Computed values

polar Pca2₁ HfO2 containing La on 6.25% of cation sites together with compensating O-site vacancies on 1.56% of O sites, (001) film at -2% biaxial strain, one quasi-random Hf30La2O63 cell, lowest unconstrained path found for polarization reversal in 32 formula units | HSE06 on r²SCAN+rVV10 geometries | calculated energy gap (at the transition state): 5.15 eV
La,Ta co-doped antipolar orthorhombic Pbca ZrO2 with 6.25% La and 6.25% Ta on the cation sites, clamped to the polar phase's (001) plane at +2% biaxial strain, in its own lowest orientation, one quasi-random Zr28La2Ta2O64 cell | HSE06 on r²SCAN+rVV10 geometries (remark: not checked against measurements) | calculated energy gap (counting any defect levels): 4.99 eV